According to LAK on r2SCAN geometries, a Ga atom (neighbours O at 1.86, 1.91 and 1.96 Å; H at 2.02 Å; nearest metal Zn at 2.75 Å; 1.68 Å from the defect) with the most spin in its sphere at an O vacancy holding one H (charge 0; as H on metal; the missing O was bonded to 2 Ga and 2 Zn; nearest metals Ga at 1.7 Å, Ga at 1.9 Å, Zn at 2.2 Å, Zn at 2.4 Å and Zn at 3.5 Å) in gallium zinc oxide (amorphous, 1 Ga per 1 Zn) (remark: not checked against measurements; a learned potential made the glass; the isotropic part lacks core polarization; this form is never the stable one in HSE06) has an isotropic ⁶⁹Ga hyperfine coupling of 2198 MHz, a principal ⁶⁹Ga hyperfine value (smallest in size) of 2129 MHz, a principal ⁶⁹Ga hyperfine value (middle in size) of 2133 MHz and a principal ⁶⁹Ga hyperfine value (largest in size) of 2333 MHz.

At the HSE06 on r2SCAN geometries level, a Ga atom (neighbours O at 1.79, 1.83, 1.86 and 2.02 Å; nearest metal Ga at 2.82 Å; 2.17 Å from the defect) at an O vacancy (charge +1; the missing O was bonded to 3 Ga; nearest metals Ga at 1.9 Å, Ga at 2.2 Å, Ga at 3.1 Å, Ga at 3.1 Å and Ga at 3.2 Å) in Ga₂O₃ with an amorphous structure (remark: not checked against measurements; a learned potential made the glass; this method's Ga and In couplings were 30 to 70% too small in two measured radicals; the isotropic part lacks core polarization; this form is never the stable one in HSE06) shows an isotropic ⁶⁹Ga hyperfine coupling of 75.0 MHz, a principal ⁶⁹Ga hyperfine value (smallest in size) of 69.7 MHz, a principal ⁶⁹Ga hyperfine value (middle in size) of 69.9 MHz and a principal ⁶⁹Ga hyperfine value (largest in size) of 85.3 MHz.

At the LAK on r2SCAN geometries level, a Ga atom (neighbours O at 1.78, 1.79 and 1.89 Å; nearest metal Zn at 2.73 Å; 1.83 Å from the defect) at an O vacancy with one H 3.8 Å away (charge 0; as H on metal; the missing O was bonded to 1 In and 2 Ga; the metals nearest to the vacant site are In at 1.5 Å, Ga at 1.8 Å, Zn at 2.3 Å, Ga at 2.8 Å and Zn at 3.7 Å) in amorphous indium gallium zinc oxide with an atomic ratio of In:Ga:Zn = 1:2:1 (remark: not checked against measurements; a learned potential made the glass; the isotropic part lacks core polarization; this form is never the stable one in HSE06) shows an isotropic ⁶⁹Ga hyperfine coupling of 444 MHz, a principal ⁶⁹Ga hyperfine value (smallest in size) of 390 MHz, a principal ⁶⁹Ga hyperfine value (middle in size) of 395 MHz and a principal ⁶⁹Ga hyperfine value (largest in size) of 546 MHz.

According to HSE06 on r2SCAN geometries, a Ga atom (neighbours O at 1.82, 1.83, 1.85 and 1.85 Å; nearest metal Zn at 2.74 Å; 4.88 Å from the defect) at an O vacancy holding one H (charge 0; as H on metal; the missing O was bonded to 2 Ga and 1 Zn; nearest metals Zn at 1.6 Å, Ga at 1.9 Å, Ga at 2.1 Å, Zn at 3.1 Å and Zn at 3.5 Å) in gallium zinc oxide (amorphous, 1 Ga per 2 Zn) (remark: not checked against measurements; a learned potential made the glass; this method's Ga and In couplings were 30 to 70% too small in two measured radicals; the isotropic part lacks core polarization; this form is never the stable one in HSE06) has an isotropic ⁶⁹Ga hyperfine coupling of 45.9 MHz, a principal ⁶⁹Ga hyperfine value (smallest in size) of 41.9 MHz, a principal ⁶⁹Ga hyperfine value (middle in size) of 42.2 MHz and a principal ⁶⁹Ga hyperfine value (largest in size) of 53.6 MHz.

At the HSE06 on r2SCAN geometries level, a Ga atom (neighbours O at 1.80, 1.81 and 1.86 Å; nearest metal Ga at 2.62 Å; 1.92 Å from the defect) with the most spin in its sphere at an O vacancy holding one H (charge 0; as H on metal; the missing O was bonded to 2 Ga and 1 Zn; nearest metals Ga at 1.6 Å, Ga at 1.9 Å, Zn at 2.3 Å, Ga at 3.0 Å and Ga at 3.3 Å) in gallium zinc oxide (amorphous, 5 Ga per 1 Zn) (remark: not checked against measurements; a learned potential made the glass; this method's Ga and In couplings were 30 to 70% too small in two measured radicals; the isotropic part lacks core polarization; this form is never the stable one in HSE06) shows an isotropic ⁶⁹Ga hyperfine coupling of 1424 MHz, a principal ⁶⁹Ga hyperfine value (smallest in size) of 1353 MHz, a principal ⁶⁹Ga hyperfine value (middle in size) of 1356 MHz and a principal ⁶⁹Ga hyperfine value (largest in size) of 1564 MHz.

At the HSE06 on r2SCAN geometries level, a Ga atom (neighbours O at 1.90, 1.91, 1.92, 1.94 and 2.16 Å; nearest metal Zn at 2.75 Å; 4.41 Å from the defect) at an O vacancy (charge +1; the missing O was bonded to 1 Ga and 3 Zn; nearest metals Ga at 1.7 Å, Zn at 2.0 Å, Zn at 2.6 Å, Zn at 2.8 Å and Ga at 3.2 Å) in gallium zinc oxide (amorphous, 1 Ga per 5 Zn) (remark: not checked against measurements; a learned potential made the glass; this method's Ga and In couplings were 30 to 70% too small in two measured radicals; the isotropic part lacks core polarization; this form is never the stable one in HSE06) shows an isotropic ⁶⁹Ga hyperfine coupling of 24.6 MHz, a principal ⁶⁹Ga hyperfine value (smallest in size) of 22.7 MHz, a principal ⁶⁹Ga hyperfine value (middle in size) of 22.9 MHz and a principal ⁶⁹Ga hyperfine value (largest in size) of 28.3 MHz.

According to LAK on r2SCAN geometries, a Ga atom (neighbours O at 1.86, 1.87 and 1.91 Å; nearest metal Zn at 3.03 Å; 2.13 Å from the defect) with the most spin in its sphere at an O vacancy holding one H (charge 0; as H on metal; the missing O was bonded to 1 In, 1 Ga and 1 Zn; nearest metals Ga at 2.1 Å, Zn at 2.2 Å, In at 2.2 Å, Zn at 3.3 Å and Zn at 3.5 Å) in amorphous indium gallium zinc oxide with an atomic ratio of In:Ga:Zn = 1:3:6 (remark: not checked against measurements; a learned potential made the glass; it may ionize in a larger cell; the isotropic part lacks core polarization; this form is never the stable one in HSE06) has an isotropic ⁶⁹Ga hyperfine coupling of 3956 MHz, a principal ⁶⁹Ga hyperfine value (smallest in size) of 3872 MHz, a principal ⁶⁹Ga hyperfine value (middle in size) of 3873 MHz and a principal ⁶⁹Ga hyperfine value (largest in size) of 4122 MHz.

At the HSE06 on r2SCAN geometries level, a Ga atom (neighbours O at 1.78, 1.85, 1.89 and 1.89 Å; nearest metal In at 3.09 Å; 2.41 Å from the defect) at an O vacancy (charge +1; the missing O was bonded to 1 In and 2 Ga; nearest metals In at 1.4 Å, Ga at 2.0 Å, Ga at 2.4 Å, In at 3.3 Å and Zn at 3.5 Å) in amorphous indium gallium zinc oxide with an atomic ratio of In:Ga:Zn = 2:3:1 (remark: not checked against measurements; a learned potential made the glass; this method's Ga and In couplings were 30 to 70% too small in two measured radicals; the isotropic part lacks core polarization; this form is never the stable one in HSE06) shows an isotropic ⁶⁹Ga hyperfine coupling of -13.3 MHz, a principal ⁶⁹Ga hyperfine value (smallest in size) of -12.9 MHz, a principal ⁶⁹Ga hyperfine value (middle in size) of -13.2 MHz and a principal ⁶⁹Ga hyperfine value (largest in size) of -13.7 MHz.

At the LAK on r2SCAN geometries level, a Ga atom (neighbours O at 1.85, 1.86, 1.89 and 1.91 Å; nearest metal Ga at 3.07 Å; 6.69 Å from the defect) at an O vacancy holding one H (charge 0; as H on metal; the missing O was bonded to 1 In and 2 Ga; nearest metals Ga at 1.7 Å, Ga at 1.9 Å, Ga at 3.0 Å, Ga at 3.2 Å and In at 3.3 Å) in indium gallium oxide (amorphous, 1 In per 2 Ga) (remark: not checked against measurements; a learned potential made the glass; it may ionize in a larger cell; the isotropic part lacks core polarization; this form is never the stable one in HSE06) shows an isotropic ⁶⁹Ga hyperfine coupling of 154 MHz, a principal ⁶⁹Ga hyperfine value (smallest in size) of 150 MHz, a principal ⁶⁹Ga hyperfine value (middle in size) of 151 MHz and a principal ⁶⁹Ga hyperfine value (largest in size) of 162 MHz.